First-principles data

crystal	system	method	remark	thermodynamic energy threshold E_thr at 0 K [eV]
gas-phase dissociative ionization e⁻ + CF3OCHF2 → CF3O⁺ (much stretched) + CHF2 + 2 e⁻	parent molecule: difluoromethyl trifluoromethyl ether	PBE0-D3(BJ)//ωB97X-D3(BJ)	DFT may falsely share the charge between the ion's pieces	17.05
electron-attachment-induced ligand dissociation of gaseous AlF₃(thf) into AlF₃⁻ and THF	thf: tetrahydrofuran	ωB97M-V//ωB97X-D3(BJ)	not checked against measurements	0.83
gas-phase dissociative ionization e⁻ + SnMe(CF3) → SnMe + CF3⁺ + 2 e⁻	-	r2SCAN-D4//ωB97X-D3(BJ)	not checked against measurements	11.40
I⁻ formation from gaseous CHI₃ by electron-induced ion-pair dissociation, leaving CHI₂⁺	-	r2SCAN-D4//ωB97X-D3(BJ)	not checked against measurements	6.49
electron-induced dipolar dissociation of gaseous AlH(SiH₃) into AlH⁺ and SiH₃⁻	-	B2GP-PLYP-D3(BJ)//ωB97X-D3(BJ)	not checked against measurements	8.42
gas-phase ion-pair formation e⁻ + SnCl2(OiPr) → SnCl(OiPr)⁺ + Cl⁻ + e⁻	-	r2SCAN-D4//ωB97X-D3(BJ)	not checked against measurements	7.32
gas-phase dissociative electron attachment e⁻ + HfMeF3 → HfF3⁻ + CH3	-	B2GP-PLYP-D3(BJ)//ωB97X-D3(BJ)	not checked against measurements	2.18
the gas-phase dissociative electron attachment e⁻ + Zr(NHMe)4 → Zr(NHMe)3⁻ + NHMe	-	B2GP-PLYP-D3(BJ)//ωB97X-D3(BJ)	not checked against measurements	3.79
gas-phase dissociative ionization e⁻ + Ta(NMe2) → Ta⁺ + NMe2 + 2 e⁻	-	ωB97M-V//ωB97X-D3(BJ)	not checked against measurements; an atom's spin-orbit lowering may be too small	11.12
the gas-phase dissociative electron attachment e⁻ + ZnMe(OSiMe3) → ZnMe⁻ + OSiMe3	-	ωB97M-V//ωB97X-D3(BJ)	not checked against measurements	3.79
the gas-phase dissociative ionization e⁻ + GaH2 → GaH⁺ + H + 2 e⁻	-	CCSD(T)//ωB97X-D3(BJ)	not checked against measurements	10.13
the gas-phase dissociative ionization e⁻ + SnMe2F2 → SnMe2F⁺ + F + 2 e⁻	-	PBE0-D3(BJ)//ωB97X-D3(BJ)	not checked against measurements	12.10
gas-phase dissociative ionization e⁻ + CH2=C=O → CH2C⁺ + O + 2 e⁻	parent molecule: ketene	r2SCAN-D4//ωB97X-D3(BJ)	-	18.72
SiH⁺ + NiPr₂ + 2e⁻ channel in electron ionization of gas-phase SiH(NiPr₂)	-	ωB97M-V//ωB97X-D3(BJ)	not checked against measurements	11.78
gas-phase dissociative ionization e⁻ + BMe2(AsH3) → BMe(AsH3) + CH3⁺ + 2 e⁻	-	PBE0-D3(BJ)//ωB97X-D3(BJ)	not checked against measurements; a ground state's spin is unsure; the neutral has a lower form	13.89
gas-phase dissociative electron attachment e⁻ + Hf(NH2)(NMe2)3 → Hf(NMe2)3 + NH2⁻	-	PBE0-D3(BJ)//ωB97X-D3(BJ)	not checked against measurements	3.93